Simulation summary

Sn9Ge3O16 [#21]
functional: r2SCAN
calculated E_g: 1.8 eV

InGa2P2As [#119]
functional: HSE06@PBE
calculated E_g: 1.6 eV

PdSn4 [Ccce]
functional: PBEsol
calculated E_g: 0.0 eV

ZrS2 [#137]
functional: HSE06
calculated E_g: 1.6 eV
expt.: ZrS2 (1T, P-3m1): band gap = 1.68 eV

TiO2 [P42/nmc]
functional: GW (G0W0 from LDA)
calculated E_g: 3.8 eV
expt.: TiO2 (phase not stated): band gap = 3.0 eV (bulk)

Sr2TiIrO6 [#87]
functional: PBE
calculated E_g: 0.0 eV

Zn4Se2TeS [#42]
functional: HSE06
calculated E_g: 2.4 eV

MnP-type CrP [#62], -4.5% equibiaxial strain in (100), other strain components zero
functional: PBE
calculated E_g: 0.0 eV